Calculated properties

SiH2Cl2 adsorbed on an IrSi(011) slab (axes b < a < c), Si-terminated and precovered with 8.9 Cl per nm², in-plane cell area 1.57 nm²; rev-vdW-DF2; net Bader charge of the adsorbate 0.01 e; adsorption-induced work function change 0.17 eV; ω_max of the adsorbate (harmonic) 2226 1/cm
Al(CH3)3 on Ru(0001) with 5.9 preadsorbed Cl atoms per nm², in-plane cell area 1.02 nm²; rev-vdW-DF2; net Bader charge of the adsorbate 0.56 e; adsorption-induced work function change -0.13 eV; ω_max of the adsorbate (harmonic) 3029 1/cm
N2H4 adsorbed on Mo(110) precovered with 1.1 PhMe per nm², 1.75 nm² cell; rev-vdW-DF2; net Bader charge of the adsorbate 0.00 e; adsorption-induced work function change -0.55 eV; ω_max of the adsorbate (harmonic) 3327 1/cm
Si2H6 adsorbed on Rh(211) precovered with 1.7 hfac per nm², 1.78 nm² cell, hfac: hexafluoroacetylacetonate; rev-vdW-DF2 (remark: an adsorbed state may be short-lived; only a state on top of the layer, and a chemisorbed one may have been missed; it may split as it lands; the layer has a lower arrangement that the search missed); net Bader charge of the adsorbate 0.05 e; adsorption-induced work function change 0.02 eV; ω_max of the adsorbate (harmonic) 2197 1/cm
CH3 adsorbed on Al/Rh-terminated RhAl(110) precovered with 15.8 Rh per nm², 1.01 nm² cell; rev-vdW-DF2; net Bader charge of the adsorbate -0.18 e; adsorption-induced work function change -0.37 eV; ω_max of the adsorbate (harmonic) 2829 1/cm
InMe3 adsorbed on α-cristobalite SiO2(101) with 4.9 Si-H per nm², undissociated, 0.61 molecules/nm²; r2SCAN+rVV10; net Bader charge of the adsorbate -0.01 e; adsorption-induced vacuum level shift 0.13 eV
CH3CH(CH2)NH2 on Al-terminated NiAl(100); rev-vdW-DF2; net Bader charge of the adsorbate -0.84 e; adsorption-induced work function change at a coverage of one adsorbate per 1.0 nm² -0.75 eV; ω_max of the adsorbate (harmonic) 3323 1/cm
CH3 on Ir(111) + 2.5 Me-amd/nm² precoverage, 1.61 nm² cell, Me-amd: N,N'-dimethylacetamidinate; rev-vdW-DF2; net Bader charge of the adsorbate -0.20 e; adsorption-induced work function change 0.01 eV; ω_max of the adsorbate (harmonic) 2988 1/cm
SiH4 on Si-terminated tetragonal WSi2(112) with 14.5 preadsorbed O atoms per nm², in-plane cell area 1.24 nm²; rev-vdW-DF2 (remark: the surface itself rearranges; the layer has a lower arrangement that the search missed; may include a further rebuilding of the surface); net Bader charge of the adsorbate 0.07 e; adsorption-induced work function change -0.54 eV; ω_max of the adsorbate (harmonic) 2232 1/cm
Ni(PF3)4 adsorbed on Ni/Si-terminated NiSi(111) precovered with 2.6 N(CH3)2 per nm², 1.54 nm² cell; rev-vdW-DF2; net Bader charge of the adsorbate -0.07 e; adsorption-induced work function change 0.14 eV; ω_max of the adsorbate (harmonic) 895 1/cm
Cu(CH3CH(CH3)NC(CH3)NC(CH3)CH3) adsorbed on Al/Cu-terminated θ-CuAl2(101); rev-vdW-DF2; net Bader charge of the adsorbate -2.11 e; adsorption-induced work function change at a coverage of one adsorbate per 1.88 nm² -0.64 eV; ω_max of the adsorbate (harmonic) 3150 1/cm
H* on Si-terminated CoSi2(111) with PF3* preadsorbed at a coverage of 1.8 nm⁻², in-plane cell area 1.12 nm²; rev-vdW-DF2; net Bader charge of the adsorbate -0.41 e; adsorption-induced work function change -0.08 eV; ω_max of the adsorbate (harmonic) 1492 1/cm
bare m-HfO2(-111) with adsorbed Co(CO)3(NO), undissociated, 0.76 molecules/nm²; r2SCAN+rVV10; net Bader charge of the adsorbate -0.18 e; adsorption-induced vacuum level shift 0.43 eV
SiH2CH3 adsorbed on Ru/Si-terminated CsCl-type RuSi(110) precovered with 3.1 PF3 per nm², in-plane cell area 0.97 nm²; rev-vdW-DF2; net Bader charge of the adsorbate 0.20 e; adsorption-induced work function change -0.29 eV; ω_max of the adsorbate (harmonic) 3045 1/cm